DFT results

* PtClBr, sheet: PW91 (remark: doubtful) E_vac − EF 5.3 eV
* NbSSe, nanosheet: rSCAN (remark: doubtful) E_vac − EF 6.0 eV